Calculated properties

At the PET-MAD-S 1.6+D3(BJ) (machine-learned potential) level, TeSePtS6 [Cm] shows a mean atomic volume of 21.6 Å3/atom.
At the AM05 level, Lu_V in body-centered cubic vanadium (1-in-32 replacement) shows an average DOS within approximately ±0.4 eV of the Fermi level of 1.593 states/eV per atom.
At the MACE-MPA-0 (machine-learned potential) level, TaNi2Te3 (tantalum nickel telluride) [#11] (remark: doubtful: it includes the strain energy of another functional's geometry) shows a ΔEf of -0.37 eV atom⁻¹.
At the HSE06 level, Pb_Sc in a sheet of scandium(III) selenide (Sc2Se3) (1-in-14 replacement) (remark: doubtful) shows an E_vac − E_CBM of 6.01 eV.
According to vdW-DF-cx, the (11-20) facet of V3AgS6 (vanadium silver sulfide) [#148] (8.2-Å-thick slab) (remark: doubtful: it includes the strain energy of another functional's geometry) has a γ_surf of 0.55 J/m2.
At the LDA level, the (100) facet of BaZrIr intermetallic [#129] (14.0-Å-thick slab) shows a calculated band gap of 0.00 eV.
At the r2SCAN level, the (001) facet of Ta8Au intermetallic [#139] (3.4-Å-thick slab) shows a calculated band gap of 0.00 eV.
According to r2SCAN, ScTaO4 [P21] has a unit-cell edge length a of 5.022 Å, a lattice parameter b of 5.069 Å, a lattice parameter c of 5.233 Å, a theoretical density of 7.328 g/cm³, a mean NN distance of 2.016 Å and a cell angle beta (conventional cell) of 99.50 deg.
According to r2SCAN, neutral V_Ti (next to 6 Al and 6 Ti) in Ti2CuAl3 intermetallic [#156] (24-site supercell) has an avg. 1NN radial relaxation around the defect (+ outward, − inward) of -0.031 Å and a maximum host-atom displacement Δr_max of 0.505 Å.
At the r2SCAN level, neutral V_Ni (site 2 of 2) in Ni2PbPtO6 (nickel lead platinum oxide) [#146] (40-site supercell) shows an average DOS within approximately ±0.4 eV of the Fermi level of 0.156 states/eV per atom, a total spin moment per cell of 0.029 Bohr magnetons and a maximum local spin moment of 1.615 Bohr magnetons.
At the OFR2 level, SrNiPb3 [I4mm] shows an average DOS within approximately ±0.4 eV of the Fermi level of 0.429 states/eV per atom.
According to HSE06, Cl_Se in In2GaTe2Se [#5] (1-in-5 replacement) has a substitutional energy of -0.42 eV.
According to LDA, the (100) facet of Au2AgIn intermetallic [#119] (10.2-Å-thick slab) (remark: doubtful) has an average DOS within approximately ±0.2 eV of the Fermi level of 0.303 states/eV per atom.
At the HSE06 level, Br_Cl (site 1 of 3) in tungsten tetrachloride (WCl4) [#12] (1-in-24 replacement) (remark: doubtful) shows a calculated largest energy gap near the Fermi level of 1.068 eV.
At the HSE06 level, the (100) surface of MgZnSe2 [Pmn21] (4.1 Å film) shows a calculated band gap of 3.75 eV.
According to r2SCAN-L, GaAl4As2Sb3 [#119] has a hole effective mass (harmonic mean over directions) of 0.205 m₀.